First-principles data

[mBEEF] hexagonal CaSiTeO6 in P-6c2: volume = 12.1 Å³/atom
[PBEsol] rhombohedral Zr6Nb in R-3: calculated band gap = 0.00 eV
[PET-OMat-S (machine-learned potential)] orthorhombic TaNb3Mo4 in Pmmm: volume = 16.9 Å³/atom
[r2SCAN] rhombohedral In2Ga2PAs3 in R3m, P = 2 GPa: lowest optical phonon at the zone centre (negative if imaginary) = 38.97 cm⁻¹